Calculated properties

| Formula | System | Functional | Isotropic ¹⁷O hyperfine coupling a [MHz] | Axial ¹⁷O hyperfine coupling b (A∥ = a + 2b) [MHz] | Quadrupole coupling eQVzz/h of ¹⁷O [MHz] | Field-gradient asymmetry η | Net spin on the atom (in its Voronoi cell) [electrons] | Net p spin on the atom (in its PAW sphere) [electrons] |
|---|---|---|---|---|---|---|---|---|
| corundum (Al2O3) | Ru dopant on an Al site (Ru_Al), charge 0, spin 1/2, about C3 symmetry, nucleus: O with 4 Al at 1.84 to 1.98 Å, 3.84 Å from the atom with the most spin, mean of 3 alike | HSE06 | -1.24 | -0.41 | 2.29 | 0.42 | 0.001 | 0.001 |